Calculated properties

## Rb7Na4LiCe4F24 (space group P1)
r2SCAN+U results
formation energy: -3.5 eV per atom